compound; symmetry; system; functional; remark; result
(11-20) trigonal ordered Ga0.5Al0.5N surface; P3m1, trigonal; d_slab = 7.9 Å; PBEsol+D3(BJ); doubtful: it includes the strain energy of another functional's geometry; surface energy γ 2.53 J m-2
(11-20) trigonal ordered Al0.5Ga0.5P surface; P3m1, trigonal; d_slab = 5.8 Å; HSE06@PBE; -; electron affinity χ 4.27 eV
(010) monoclinic TiGeSi surface; P21/c, monoclinic; d_slab = 9.8 Å; DFT (r2SCAN); doubtful: it includes the strain energy of another functional's geometry; surface energy γ 1.87 J m-2
(100) monoclinic ordered Hf0.5Zr0.5Si surface; P21/m, monoclinic; d_slab = 5.3 Å; DFT (PBE); -; DOS near E_F (about ±0.2 eV) 0.610 states/eV per atom